Formula; Space group; Case; Method; Remark; Result
GeSi3C; R3m, rhombohedral; cobalt at the silicon position (Co_Si) (site 3 of 6), site fraction 1/18; PBEsol; doubtful: it relaxed to a cell whose proportions differ from the given one's by over 8%; average DOS within approximately ±0.4 eV of the Fermi level 0.201 states/eV per atom
Mg9Si5; P63/m; Sn substituting for Mg (4-fold site), 1 in 18; BEEF-vdW; -; average DOS within approximately ±0.4 eV of the Fermi level 0.208 states/eV per atom
Rb2PdPtO4; Pm, monoclinic; neutral platinum vacancy (V_Pt), 32 atoms/cell; HSE06; doubtful: the average over energy may be far from the value at the Fermi level itself, and can even change the other way; average DOS within approximately ±0.4 eV of the Fermi level 0.300 states/eV per atom
TiAg3Zn12; P4/mmm; -; r²SCAN+SOC; -; average DOS within approximately ±0.4 eV of the Fermi level 0.275 states/eV per atom
Rh6BSn4; P6_3/mmc, hexagonal; -; vdW-DF-cx; -; average DOS within approximately ±0.4 eV of the Fermi level 0.290 states/eV per atom
TiVS3; P21/m; Se substituting for S (4-fold site), 1 in 18; HSE06; -; average DOS within approximately ±0.4 eV of the Fermi level 0.410 states/eV per atom
ZrTaC2; R-3m; Ti substituting for Zr, 1 in 8; r²SCAN+SOC; -; average DOS within approximately ±0.4 eV of the Fermi level 0.252 states/eV per atom
AgSn5; Fmmm, orthorhombic; -; r²SCAN; -; average DOS within approximately ±0.4 eV of the Fermi level 0.423 states/eV per atom
La2BiO2; I4/mmm, tetragonal; calcium at the bismuth position (Ca_Bi), site fraction 1/5; HSE06; -; average DOS within approximately ±0.4 eV of the Fermi level 0.030 states/eV per atom
TiNb7Al4C4; P3m1, trigonal; germanium at the carbon position (Ge_C) (site 2 of 4), 25% Ge doping; HISS; -; average DOS within approximately ±0.4 eV of the Fermi level 0.335 states/eV per atom
La3Co2Sn7; P2/m, monoclinic; nickel at the cobalt position (Ni_Co), site fraction 1/4; r²SCAN; -; average DOS within approximately ±0.4 eV of the Fermi level 0.565 states/eV per atom
dicobalt boride; I4/mcm, tetragonal; silver at the cobalt position (Ag_Co), site fraction 1/16; r²SCAN+rVV10; -; "average DOS within approximately ±0.4 eV of the Fermi level 0.680 states/eV per atom; spin polarisation near the Fermi level -62.39 %; net magnetic moment of the simulation cell (spin only) 19.66 μ_B; highest spin moment of any atom 1.531 μ_B"
HfCo2; Fd-3m; Mo substituting for Co, 1 in 16; PBEsol; -; average DOS within approximately ±0.4 eV of the Fermi level 1.246 states/eV per atom
Hf2CSn; R-3m; neutral C vacancy, 28-atom cell; r²SCAN; doubtful: the average over energy may be far from the value at the Fermi level itself, and can even change the other way; average DOS within approximately ±0.4 eV of the Fermi level 0.421 states/eV per atom
LiIrF6; R-3, rhombohedral; sodium at the lithium position (Na_Li), site fraction 1/4; MS0; doubtful: the cells may differ in a second way, such as a distortion that only some of them made, so their differences needn't come from the stated change; average DOS within approximately ±0.4 eV of the Fermi level 0.380 states/eV per atom
Hf3NbMo2N6; R3, rhombohedral; tantalum at the niobium position (Ta_Nb), site fraction 1/4; r²SCAN; -; average DOS within approximately ±0.4 eV of the Fermi level 0.267 states/eV per atom
Al4Zr2C5; R-3m, rhombohedral; indium at the aluminum position (In_Al) (site 2 of 2), 8.33% In doping; LAK; -; average DOS within approximately ±0.4 eV of the Fermi level 0.139 states/eV per atom
NiPtBi2O8; P2/m, monoclinic; neutral nickel antisite on the bismuth site (Ni_Bi), 24 atoms/cell; HSE06; -; "average DOS within approximately ±0.4 eV of the Fermi level 0.058 states/eV per atom; spin polarisation near the Fermi level 49.68 %; net magnetic moment of the simulation cell (spin only) 2.998 μ_B; highest spin moment of any atom 1.639 μ_B"
Ti2Te3; R-3, rhombohedral; neutral titanium vacancy (V_Ti) (6-fold site), 30 atoms/cell; HSE06; -; average DOS within approximately ±0.4 eV of the Fermi level 0.407 states/eV per atom
La4Ag2O; I4/mmm, tetragonal; neutral lanthanum vacancy (V_La) (next to 1 Ag and 1 O), 35 atoms/cell; PBEsol; -; average DOS within approximately ±0.4 eV of the Fermi level 0.925 states/eV per atom
ScZrN2; P4/mmm, tetragonal; -; vdW-DF-cx; doubtful; average DOS within approximately ±0.4 eV of the Fermi level 0.235 states/eV per atom
Ru3Sn2S2; R-3m; neutral H interstitial, 28-atom cell; optB88-vdW; -; average DOS within approximately ±0.4 eV of the Fermi level 0.806 states/eV per atom
PtCu6Zn; P4/mmm, tetragonal; -; MS-B86bl; -; average DOS within approximately ±0.4 eV of the Fermi level 0.290 states/eV per atom
MgPd2Au5; Pbam; neutral Au-on-Pd antisite, 32-atom cell; HSE06; -; average DOS within approximately ±0.4 eV of the Fermi level 0.215 states/eV per atom